First-principles data

| crystal | symmetry | system | functional | result |
|---|---|---|---|---|
| IORb3 | Pm-3m | Cl(I), site fraction 1/7 | r2SCAN meta-GGA | lattice constant a 5.555 angstrom; avg. dopant–NN distance (12 neighbors) 3.859 angstrom; relative change in mean atomic volume -1.117 % |
| HfPd4Se5Te5 | P3m1 | - | r²SCAN+rVV10 | lattice constant a 3.882 angstrom; lattice parameter c 26.98 angstrom |